DFT results

At the a collision-limit estimate on PBE0-D3(BJ) level, the gas-phase reaction Pd(guan)2 → Pd(guan) + guan (guan: N,N'-diisopropyl-2-dimethylamidoguanidinato) (remark: not checked against measurements) shows a log10 of an upper bound on the high-pressure rate constant in s⁻¹ at 200 °C of -13.7, a log10 of an upper bound on the high-pressure rate constant in s⁻¹ at 300 °C of -7.4 and a log10 of an upper bound on the high-pressure rate constant in s⁻¹ at 400 °C of -3.0.

At the ωB97X-D3(BJ) level, gaseous CuF⁻ (doublet, anion of: copper monofluoride) shows a Cu–F distance of 1.873 Å.

At the RPBE on rescaled r²SCAN geometries level, a free-standing 1.24 nm thick (110) film of RuSi in Pm-3m (6 atomic layers, 300 K, current along [1-10]) (remark: not checked against measurements) shows a ballistic conductance per unit width of 7.71 G₀/nm, a ballistic conductance per unit cross-sectional area of 0.478 ×10¹⁵ S/m², a (G_bal/A)/(G_bal/A)_bulk of 1.08 and a conductivity normalised by its bulk value at the same constant τ of 0.784.

At the HSE06 on r²SCAN geometries level, an In atom (bonded to 5 O; 3.21 Å from the defect) at an O vacancy holding two H (charge +2; as one H on metal and a hydroxyl; the missing O was bonded to 2 In, 1 Ga and 1 Zn; nearest metals In at 1.6 Å, Ga at 2.4 Å, In at 2.5 Å, Zn at 2.8 Å and In at 3.7 Å) in a-InGaZnO (In:Ga:Zn = 4:1:1) (remark: such values missed their lab check, which had only other elements; a learned potential made the glass) shows a ¹¹⁵In quadrupolar coupling constant C_Q of 301 MHz.

At the LAK on r²SCAN geometries level, a Zn atom (neighbours O at 1.97, 1.99, 2.02 and 2.09 Å; nearest metal Ga at 2.92 Å; 3.9 Å from the defect) at an O vacancy (charge +1; the missing O was bonded to 1 In, 1 Ga and 1 Zn; nearest metals Ga at 1.6 Å, Zn at 2.4 Å, In at 3.3 Å, Zn at 3.3 Å and Zn at 3.4 Å) in low-density amorphous InGaZnO4 (5.24 g/cm³) (remark: a learned potential made the glass; this form is never the stable one in HSE06) shows a s-channel spin population in the atom's projector augmented-wave sphere of 0.003 electrons, a p component of the local spin magnetization in the PAW sphere of 0.000 electrons and a d contribution to the atomic spin moment inside the PAW sphere of 0.003 electrons.

According to DD-PBE0 on HSE06 geometries, the F_O–As_Si complex in alpha-quartz silicon(IV) oxide (charge +1, spin 1/2, about C1 symmetry, nucleus: O with 1 Si at 1.66 Å and 1 As at 1.69 Å, 1.69 Å from the atom with the most spin) (remark: this charge is never the stable one) has an isotropic ¹⁷O hyperfine constant A_iso of -48.7 MHz, an A_dip(¹⁷O) (A∥ = A_iso + 2A_dip) of -26.5 MHz, an oxygen-17 quadrupole coupling constant (QCC) of -8.50 MHz and a local spin population from Voronoi analysis of 0.136 electrons.

According to r²SCAN+rVV10, tetragonal (P42/nmc) ZrO2 with Sc on 6.25% of the cation sites and compensating vacancies on 1.56% of the O sites (clamped to the polar phase's (001) plane at +1% biaxial strain, in its own lowest orientation, one quasi-random Zr30Sc2O63 cell) (remark: not checked against measurements) has a min(a_pc, b_pc, c_pc) of 5.052 Å, a median of the three pseudocubic lattice parameters of 5.111 Å and a longest pseudocubic lattice constant of 5.313 Å.

At the HSE06-D3(BJ)//r²SCAN+rVV10 level, trichloro(cyclopentadienyl)hafnium adsorbed on a full inhibitor layer of acetic acid (bound by AcOH + NH2* → C2H3O2* + NH3; 4.3 per nm²) on amorphous Si3N4 with 4.3 NH2 and 4.3 NH per 100 Å² of surface (1.16 nm² cell) (remark: not checked against measurements; one patch of a glass that a learned potential made; the slab has a lower form) shows a molecular adsorption energy (negative if bound) of -1.03 eV.